An O atom (bonded to 1 In and 2 Zn; 3.92 Å from the defect) at interstitial H (charge +1; as a hydroxyl; nearest metals In at 2.6 Å, In at 2.7 Å, In at 2.7 Å, Zn at 2.7 Å and Zn at 3.6 Å) in amorphous InGaZnO4 of low density (5.24 g/cm³) was studied in LAK on r²SCAN geometries (remark: such values missed their lab check; a learned potential made the glass), where its ¹⁷O quadrupolar coupling constant C_Q equals -4.34 MHz.